Within HISS, the (100) face of NbCuAl (I4mm) (5.7 Å slab) is found to have a density of states N(E) averaged over approximately EF ± 0.2 eV of 0.320 states/eV per atom.
RbTlCdSe2 (C2/m) was studied in PBEsol (remark: without LO-TO splitting), where its highest-frequency Γ mode without LO–TO splitting equals 170 cm^-1.
GeSb2Te4 (Pbam) was studied in HSE06, where its theoretical largest energy gap near the Fermi level equals 0.337 eV and its theoretical energy of the lowest unoccupied state relative to the highest occupied state equals 0.337 eV.
Within HSE06, the (11-20) surface of V4AuCuC2 (P-6m2) (5.8 Å film) is found to have a theoretical electronic band gap of 0.00 eV.
Within vdW-DF-C09, Mg2LaY2 (Cmcm) is found to have a theoretical electronic band gap of 0.00 eV.
Within mBEEF, Y2SiSe (R-3m) is found to have a density of states N(E) averaged over approximately EF ± 0.2 eV of 0.138 states/eV per atom.
Within r2SCAN, a neutral oxygen-site vacancy in Ba2WInO6 (Fm-3m) (supercell size: 30 atoms, reference: pure elements) is found to have a formation energy E_f of 4.57 eV.
Within r2SCAN, the (010) face of Mg2CdS3 (Fdd2) (12.1 Å slab) is found to have an electron affinity (EA) of 3.46 eV.
Within HSE06, the (010) face of RbNa5As2 (Immm) (13.4 Å slab) is found to have a surface energy σ of 0.26 J m⁻².
Within PET-OMat-S (machine-learned potential), cadmium on the silicon site in Nb3Si2 (P4/mbm) (1 out of 12) is found to have a substitution energy E_sub of 2.59 eV.
Aluminum on the vanadium site in CaV2O5 (Pmmn) (1 out of 8) was studied in DSH, where its theoretical energy of the lowest unoccupied state relative to the highest occupied state equals 3.716 eV, its total spin magnetic moment of the cell equals 0.000 Bohr magnetons and its maximum local spin moment equals 0.824 Bohr magnetons.
NaCl-type InSe was studied in optB86b-vdW, where its density of states N(E) averaged over approximately EF ± 0.4 eV equals 0.448 states/eV per atom.
Mo2SSeTe2 (C2/m) was studied in HSE06+D3, where its average spacing between adjacent layers equals 6.746 Å.
Within r2SCAN+rVV10, platinum on the tungsten site in beta-WSi2 (1 out of 9) is found to have a substitution energy E_sub of 2.25 eV.
Beryllium on the lithium site (site 2 of 2) in hexagonal LiO (P63/mmc) (1 out of 16) was studied in r2SCAN, where its a-axis length equals 3.096 Å, its lattice parameter c equals 7.853 Å, its average distance from the dopant site to its 6 nearest neighbors equals 1.891 Å and its relative change in mean atomic volume equals 1.689 %.
Within r2SCAN, a neutral Ga-on-In antisite in In2Ga6As3Sb5 (Fmm2) (32-atom cell) is found to have a theoretical energy of the lowest unoccupied state relative to the highest occupied state of 0.072 eV.